r²SCAN gives sanguite (KCuCl3) (P21/c) a hole mass (at 20° from [101]) of 5.7 m_e and a hole mass (along b) of 7.2 m_e.

r²SCAN gives AgPtF6 (C2/c) a hole mass (at 21° from [10−1]) of 2.7 m_e, a hole mass (at 17° from [101]) of 4.8 m_e and a hole mass (along b) of 16 m_e.

r²SCAN+U predicts that La438 (La4Ni3O8) (I4/mmm) has a hole mass (in the ab plane) of 5.9 m_e.

r²SCAN+rVV10 gives C16H12N6O6 (P21/c) a hole mass (along a) of 1.3 m_e and a hole mass (along b) of 7.5 m_e.

r²SCAN+rVV10 predicts that Ba2LaAlSe5 (Cmc21) has a hole mass (along b) of 0.36 m_e, a hole mass (along a) of 2.8 m_e and a hole mass (along c) of 4.0 m_e.

r²SCAN gives Hf2CoRhAs2 (Pm) a hole mass (along b) of 0.40 m_e, a hole mass (at 3° from the normal to the bc plane) of 0.60 m_e and a hole mass (at 3° from c) of 3.1 m_e.

r²SCAN+rVV10 predicts that CsCdIBr2 (P21/m) has a hole mass (along b) of 3.7 m_e, a hole mass (normal to the ab plane) of 4.4 m_e and a hole mass (along a) of 5.7 m_e.

r²SCAN predicts that K7Ag3O8 (P1) has a hole mass (at 6° from [1−10]) of 8.4 m_e and a hole mass (at 16° from c) of 35 m_e.

r²SCAN predicts that AgCuV2O6 (C2/c) has a hole mass (along b) of 9.0 m_e, a hole mass (at 16° from the normal to the bc plane) of 11 m_e and a hole mass (at 16° from c) of 24 m_e.

r²SCAN+rVV10 predicts that RbNpH2Br8 (P-1) has a hole mass (along b) of 2.9 m_e.

r²SCAN+U predicts that CaYMo2O6 (Pm) has a hole mass (at 2° from [10−1]) of 3.0 m_e, a hole mass (along b) of 5.9 m_e and a hole mass (at 5° from [101]) of 9.8 m_e.

r²SCAN gives Ba(BrO3)2·H2O (C2/c) a hole mass (along a) of 2.3 m_e and a hole mass (along b) of 8.3 m_e.